Computed values

1. trigonal SrRuIrSe₆ [P312]: PBEsol+DMFT largest paramagnetic-state d-shell local moment at long times 0.092 μ_B, max. d-shell μ_inst 1.376 μ_B, quasiparticle mass enhancement 1.050